{"formula": "elementary step SiCl2F2* → SiCl2F* + F* on the Si-terminated (011) surface of IrSi (axes b < a < c)", "xc": "harmonic transition-state theory on rev-vdW-DF2", "remark": "this method missed its lab check on barriers; further bonds break past the saddle", "log10 k_f(200 °C) in s⁻¹": 3.8, "log10 k_f(300 °C) in s⁻¹": 5.3, "log10 k_f(400 °C) in s⁻¹": 6.3, "log10 k_b (s⁻¹ per site, unit coverages) at 300 °C": -7.0, "log10 of the reactive sticking probability at 300 °C": -7.9}
{"formula": "Si (Fd-3m) with Ge on 1.56% of the Si sites (7.7×10²⁰ cm⁻³)", "case": "periodic array of neutral dopants, at the undoped r2SCAN lattice, no spin-orbit coupling", "xc": "r²SCAN", "remark": "the same calculation in HSE06 missed its lab check", "calculated doping-induced band gap change between the host-like band edges [eV]": -0.005}
{"formula": "Si(110) slab with a single H atom adsorbed on every top-layer atom", "case": "cell's unreacted Si-H bonds (7, held in place) around the step Si-H* + MoO2Cl2 → Si-MoO2Cl* + HCl, 1.3 nm² cell", "xc": "PBEsol Born charges", "remark": "not checked against measurements; the product may have lower forms; rough, from few k-points", "sum of the infrared intensities of their stretching vibrations after the step, for light polarized along the surface normal [km/mol]": 26}
{"formula": "Zr adatom on Ni(111)", "xc": "RPBE", "remark": "the same calculation in r2SCAN+rVV10 missed its lab check on barriers", "adatom migration barrier for hopping in the most favourable direction [eV]": 0.111}
{"formula": "molybdenum-doped tetragonal ZrO2 (P42/nmc), 6.25% of cation sites occupied by Mo, with compensating vacancies on 3.12% of cation sites", "case": "stress-free, one quasi-random Zr29Mo2O64 cell", "xc": "r2SCAN+rVV10", "effective coordination number of molybdenum": 4.5, "average length of bonds to Mo [angstrom]": 1.835, "effective coordination number of zirconium": 6.6, "average length of bonds to Zr [angstrom]": 2.145, "effective coordination number of oxygen": 3.0, "average length of bonds to O [angstrom]": 2.107}
{"formula": "amorphous Al2O3 surface with F at an areal density of 7.2 atoms/nm²", "case": "surface Al atom (bonded to 4 O and F; 6.3 Å below the adsorbate-free surface's top heavy atom) beside reacted AlMe3 (split into C2H6Al (on F) and CH3 (on Al)), coverage 0.90 per nm²", "xc": "r2SCAN ΔSCF on r2SCAN+rVV10 geometries", "remark": "its lab check passed, but had no case like this; one small patch, and a learned potential made the glass; the surface is metastable, as it has a lower form; its calibration, in a metal, may not carry over; other products may be lower", "Al 2p3/2 binding energy (referenced to the vacuum level of the adsorbate-free surface, calibrated to one measured line) [eV]": 80.75}
{"formula": "a-In-Ga-O (cation ratio In:Ga = 1:2)", "case": "O atom (bonded to 2 In and 1 Ga; 3.93 Å from the defect) at an O vacancy holding two H (charge +2; as one H on metal and a hydroxyl; the missing O was bonded to 1 In and 2 Ga; nearest metals Ga at 1.8 Å, In at 2.1 Å, Ga at 2.2 Å, In at 3.3 Å and Ga at 3.6 Å)", "xc": "LAK on r2SCAN geometries", "remark": "such values missed their lab check; a learned potential made the glass; the structure isn't a minimum in HSE06", "nuclear quadrupole coupling constant C_Q of ¹⁷O [MHz]": 5.58}
{"formula": "post-reaction complex for the gas-phase ligand metathesis BCl3 + AlH(CH3)2 → BHCl2 + Al(CH3)2Cl", "case": "singlet", "xc": "ωB97M-V//ωB97X-D3(BJ)", "remark": "not checked against measurements", "enthalpy change from the free reactants at 298 K [kJ mol⁻¹]": -147.6}
{"formula": "bixbyite In2O3", "sg": "Ia-3", "case": "Ti incorporated on the In sublattice (Ti_In), C2-symmetric In site, charge +1, no free-carrier scattering, 1e20 defects/cm³", "xc": "HSE06 (partly with r2SCAN force constants) + T-matrix and Boltzmann transport", "remark": "the same calculation in r2SCAN missed its lab check on dopants that give free carriers", "κ_lat at 300 K with the defects modeled as pure mass disorder [W/m-K]": 12.4}
{"formula": "beta-Si3N4", "sg": "P63/m", "case": "Y on Si's site, charge 0, spin 1/2, about Cs symmetry, nucleus: Si with 4 N at 1.73 to 1.75 Å, 3.32 Å from the atom with the most spin, mean of 4 alike", "xc": "PBEsol on HSE06 geometries", "Voronoi spin population of the atom [electrons]": 0.001}
{"formula": "gaseous Te(vinyl)2", "case": "name: divinyltellurium", "xc": "ωB97M-V//ωB97X-D3(BJ)", "remark": "the ion is at best metastable", "C 2p character of the excess-electron orbital in the relaxed anion [%]": 38, "Te 5p character of the excess-electron orbital in the relaxed anion [%]": 32, "C 2s character of the excess-electron orbital in the relaxed anion [%]": 11, "Te 5s character of the excess-electron orbital in the relaxed anion [%]": 8, "H 1s character of the excess-electron orbital in the relaxed anion [%]": 5, "fraction of the relaxed anion's excess-electron orbital outside the occupied free-atom shells [%]": 6}
{"formula": "amorphous Ga2O3", "case": "Ga atom (neighbours O at 1.78, 1.86, 1.87 and 1.89 Å; nearest metal Ga at 3.14 Å; 6.7 Å from the defect) at an O vacancy holding one H (charge 0; as H on metal; the missing O was bonded to 3 Ga; nearest metals Ga at 1.7 Å, Ga at 1.8 Å, Ga at 2.4 Å, Ga at 3.0 Å and Ga at 3.2 Å)", "xc": "r²SCAN", "remark": "a learned potential made the glass; this form is never the stable one in HSE06", "spin-up minus spin-down s-electron count in the atomic PAW sphere [electrons]": 0.002, "p-electron spin moment of the atom within its PAW sphere [electrons]": 0.003, "d-projected spin population within the atomic PAW sphere [electrons]": 0.002}
{"formula": "Hf2Si2O5N2 in non-crystalline form", "case": "reaction Si-N + NH3 → Si-NH2 + H-N of one molecule with one Si-N bond, at one 1.72 Å bond picked as typical, with the attacked Si bonded to 2 O and 2 N, and the leaving N to 3 Si at angles of 109° and 128° to the bond", "xc": "r2SCAN on r2SCAN+rVV10 geometries", "remark": "the same calculation in r2SCAN+rVV10 missed its lab check on reaction energies; a learned potential made the glass; other bonds change too; the search is unsure in glasses with a metal; the attacked bond doesn't fully break", "energy change on reaction, starting from the free gas and the gas-free glass (negative when favoured) [eV]": 1.72}
{"formula": "methylated a-SiO2 slab modeling SiOCH, bearing 2.8 Si-CH3 groups and 1.4 OH groups per nm²", "case": "reaction OH* + BuSH → SBu* + H2O (BuSH = butanethiol), 1.45 nm² cell, gas at 10 Pa", "xc": "transition-state theory on rev-vdW-DF2//r2SCAN+rVV10", "remark": "this method missed its lab check on sticking probabilities; one patch of a glass that a learned potential made; the slab may have a lower form; with estimated vibrations", "Arrhenius parameter E_a for the rate constant from the adsorbed state at 250 °C [eV]": 1.61, "log10 of the first-order rate constant for reaction of the adsorbed species, in s⁻¹, at 250 °C": -4.0, "log10(k_−1/s⁻¹) for the reverse step at 250 °C": 4.4, "log10 of the reaction probability at 250 °C": -14.9}
{"formula": "the reaction Ta(NH)I4* → Ta(HI)NI3* on N-terminated ε-TaN(10-11)", "xc": "RPBE//rev-vdW-DF2", "remark": "probably too high; only an estimate, as no saddle converged; the top lies below the separated reactants or products", "energy barrier for the surface reaction from the adsorbed initial state [eV]": 1.51}
{"formula": "O at an interstitial site in amorphous In-Zn oxide (In:Zn = 1:1 at. ratio)", "case": "at a site where it rests at charge 0 as a peroxide ion, with O bonded to Zn at 2.08 Å, In at 2.18 Å, and O bonded to Zn at 1.96 Å, In at 2.19 Å, Zn at 2.36 Å, Fermi level at the conduction band minimum, against ½O2", "xc": "r²SCAN", "remark": "a learned potential made the glass; not checked against measurements, and a related check on crystals missed; a single hole may be bound too weakly; one site in one model", "formation energy of the defect in the -1 charge state [eV]": 0.25}